Simulation summary

According to optB88-vdW//rev-vdW-DF2, the reaction SiCl3CH3* → CH3* + SiCl3* on Mo/Si-terminated tetragonal MoSi2(110) (remark: the same calculation in rev-vdW-DF2 missed its lab check; DFT didn't follow the whole path) has a forward barrier Ea,fwd, referenced to the adsorbed reactant of 1.64 eV and a saddle-point energy with respect to the gaseous reactant of -0.10 eV.
At the rev-vdW-DF2 level, the WSi₂(112) surface reaction SiH₃N(CH₃)₂* → SiH₂N(CH₃)₂* + H* (tetragonal structure, Si-terminated slab, 14.5 at./nm² of preadsorbed Si) (lateral cell area: 1.24 nm²) (remark: this method missed its lab check on clean surfaces' barriers; the search may have missed a lower arrangement of the layer) shows a forward barrier Ea,fwd, referenced to the adsorbed reactant of 0.75 eV and a saddle-point energy with respect to the gaseous reactant of -0.39 eV.
According to rev-vdW-DF2, the reaction Al(CH₃)₂Cl* → Al(CH₃)₂* + Cl* on Al/Rh-terminated RhAl(110) precovered with 5.9 Cl per nm² (lateral cell area: 1.01 nm²) (remark: this method missed its lab check on clean surfaces' barriers; the layer rearranges into a higher form than its reference, and a lower one may exist; an adsorbed state may be short-lived; only an estimate, as no saddle converged) has a forward barrier Ea,fwd, referenced to the adsorbed reactant of 0.75 eV.
According to rev-vdW-DF2, bond scission CH₃CH₂OH* → CH₃CH₂O* + H* on Mo(110) bearing 1.1 coadsorbed toluene per nm² (lateral cell area: 1.75 nm²) (remark: this method missed its lab check on clean surfaces' barriers) has a forward barrier Ea,fwd, referenced to the adsorbed reactant of 0.20 eV and a reverse barrier referenced to the products adsorbed separately of 1.84 eV.
According to rev-vdW-DF2, the reaction COOH* → CO* + OH* on Al/Ru-terminated RuAl(110) (remark: this method missed its lab check; the saddle is mainly another motion than the bond's breaking) has a forward barrier Ea,fwd, referenced to the adsorbed reactant of 0.41 eV.
According to optB88-vdW//rev-vdW-DF2, the reaction Ir(acac)3* → Ir(acac)2* + acac* on Ir(211) precovered with 2.2 B per nm² (1.82 nm² cell, acac: acetylacetonate) (remark: the same calculation in rev-vdW-DF2 missed its lab check on clean surfaces' barriers; DFT didn't follow the whole path) has a forward barrier Ea,fwd, referenced to the adsorbed reactant of 0.73 eV and a saddle-point energy with respect to the gaseous reactant of -2.35 eV.
At the optB88-vdW//rev-vdW-DF2 level, the reaction Rh(Me-amd)(CO)2* → Rh(CH3NC(CH3)NCH2)(CO)2* + H* on Rh(111) precovered with 10.2 H per nm² (1.57 nm² cell, Me-amd: N,N'-dimethylacetamidinate) (remark: the same calculation in rev-vdW-DF2 missed its lab check on clean surfaces' barriers; a ligand is bound by another atom than usual) shows a forward barrier Ea,fwd, referenced to the adsorbed reactant of 0.77 eV.
At the optB88-vdW//rev-vdW-DF2 level, splitting of adsorbed CH into adsorbed carbon and adsorbed H on Al-terminated Ni₂Al₃(101̄1) (remark: the same calculation in rev-vdW-DF2 missed its lab check) shows a forward barrier Ea,fwd, referenced to the adsorbed reactant of 1.93 eV.
At the optB88-vdW//rev-vdW-DF2 level, the surface reaction cyclo[CH(SiI₂)CHCHCHCH]* → (C5H5)* + SiI₂* over the Si-terminated (110) plane of Mo₅Si₃ (remark: the same calculation in rev-vdW-DF2 missed its lab check) shows a forward barrier Ea,fwd, referenced to the adsorbed reactant of 0.89 eV.
At the RPBE//rev-vdW-DF2 level, the reaction Zr(MeCp)* → Zr* + (MeCp)* on Al-terminated D023-ZrAl3(110) shows a forward barrier Ea,fwd, referenced to the adsorbed reactant of 2.43 eV.
According to rev-vdW-DF2, the elementary step cyclo[CH(SiCl₃)CHCHCHCH]* → (Cp)* + SiCl₃* on Si/Ti-terminated (131) C54-TiSi₂ in the a < b < c axis convention (remark: this method missed its lab check) has a forward barrier Ea,fwd, referenced to the adsorbed reactant of 0.34 eV and a saddle-point energy with respect to the gaseous reactant of -1.56 eV.
According to rev-vdW-DF2, the surface reaction Al(CH₃)₂Cl* → Al(CH₃)Cl* + CH₃* on η2 CuAl(001) (Al/Cu termination, b < c < a setting) (remark: this method missed its lab check) has a forward barrier Ea,fwd, referenced to the adsorbed reactant of 0.55 eV and a saddle-point energy with respect to the gaseous reactant of -1.06 eV.
According to optB88-vdW//rev-vdW-DF2, cyclo[C(CH₃)(SiI₃)CHCHCHCH]* → (MeCp)* + SiI₃* on the Si-terminated HfSi(210) surface (axes b < c < a) (remark: the same calculation in rev-vdW-DF2 missed its lab check; an adsorbate has partly split; it probably has a faster way to split; further bonds break past the saddle) has a forward barrier Ea,fwd, referenced to the adsorbed reactant of 0.44 eV.
At the rev-vdW-DF2 level, the elementary step Al(CH₃)₃F* → Al(CH₃)₃* + F* on the Al termination of Al₃Ta(110) at 8.6 nm⁻² C precoverage (lateral cell area: 1.4 nm²) (remark: this method missed its lab check on clean surfaces' barriers; the surface itself rearranges; the layer rearranges into a lower form than its reference; the layer has a lower arrangement that the search missed; counts from the reactant's rearranged layer; may include a further rebuilding of the surface; further bonds break past the saddle) shows a forward barrier Ea,fwd, referenced to the adsorbed reactant of 0.99 eV.
According to rev-vdW-DF2, the elementary step Ru(acac)2(CO)₂(ads) → Ru(acac)(CO)₂(ads) + acac(ads) on C₂H₅-precovered Ru(0001) (4.4 C₂H₅/nm²) (1.59 nm² cell, acac: acetylacetonate) (remark: this method missed its lab check on clean surfaces' barriers; the layer rearranges into a higher form than its reference, and a lower one may exist; the search may have missed a lower arrangement of the layer; a lower path may have been missed) has a forward barrier Ea,fwd, referenced to the adsorbed reactant of 1.50 eV.
According to optB88-vdW//rev-vdW-DF2, the reaction Al(N(CH3)2)2(Me-amd)* → Al(N(CH3)2)(Me-amd)* + N(CH3)2* on Al/Cu-terminated θ-CuAl2(101) (Me-amd: N,N'-dimethylacetamidinate) (remark: the same calculation in rev-vdW-DF2 missed its lab check) has a forward barrier Ea,fwd, referenced to the adsorbed reactant of 0.67 eV and a saddle-point energy with respect to the gaseous reactant of -1.71 eV.
According to optB88-vdW//rev-vdW-DF2, the dissociation of adsorbed Si₃H₈ into adsorbed SiH₃SiHSiH₃ and H on CO-precovered Co/Si-terminated CoSi(100) (3.4 CO/nm²) (lateral cell area: 1.17 nm²) (remark: the same calculation in rev-vdW-DF2 missed its lab check on clean surfaces' barriers; it may split as it lands; the barrier may be too low, as DFT didn't follow the whole path) has a forward barrier Ea,fwd, referenced to the adsorbed reactant of 0.15 eV.
At the RPBE//rev-vdW-DF2 level, the reaction Hf(cyclo[CCHCHCHCH])Cp(NH)* → Hf(cyclo[CCHCHCHCH])(Cp)* + NH* on Hf/N-terminated HfN(100) shows a forward barrier Ea,fwd, referenced to the adsorbed reactant of 2.19 eV.
At the rev-vdW-DF2 level, CH₂C(O)CHCHCHCH* dissociation to CH₂C(O)CHCHCHC* + H* at the (111) surface of platinum (remark: this method missed its lab check) shows a forward barrier Ea,fwd, referenced to the adsorbed reactant of 0.82 eV.
According to optB88-vdW//rev-vdW-DF2, AlF* → Al* + F* on Al-terminated NiAl(100) (remark: the same calculation in rev-vdW-DF2 missed its lab check) has a forward barrier Ea,fwd, referenced to the adsorbed reactant of 0.56 eV and a saddle-point energy with respect to the gaseous reactant of -1.87 eV.
At the RPBE//rev-vdW-DF2 level, the loss of one H atom from adsorbed CH₃C(CH₂)NCCH₃ to the Co/Si-terminated CoSi₂(110) surface, leaving CH₃CNC(CH₂)CH₂* and H* (remark: the surface itself rearranges) shows a forward barrier Ea,fwd, referenced to the adsorbed reactant of 0.81 eV.
According to r2SCAN+rVV10//rev-vdW-DF2, the reaction Si3H8* → SiH3SiH2SiH2* + H* on Ru/Si-terminated CsCl-type RuSi(110) precovered with 2.1 tmm per nm² (0.97 nm² cell, tmm: trimethylenemethane) (remark: the same calculation in rev-vdW-DF2 missed its lab check on clean surfaces' barriers; an adsorbate has partly split; it may split as it lands) has a forward barrier Ea,fwd, referenced to the adsorbed reactant of 1.22 eV.
At the optB88-vdW//rev-vdW-DF2 level, the transformation of surface-bound Cp into surface-bound CHCHCHCHCH on Cu(111) (remark: the same calculation in rev-vdW-DF2 missed its lab check) shows a forward barrier Ea,fwd, referenced to the adsorbed reactant of 2.01 eV.
According to optB88-vdW//rev-vdW-DF2, the reaction cyclo[C(CH2CH3)(SiI3)CHCHCHCH]* → (EtCp)* + SiI3* on Ni/Si-terminated NiSi(010) (axes b < a < c) (remark: the same calculation in rev-vdW-DF2 missed its lab check; the surface itself rearranges) has a forward barrier Ea,fwd, referenced to the adsorbed reactant of 0.60 eV and a saddle-point energy with respect to the gaseous reactant of -1.56 eV.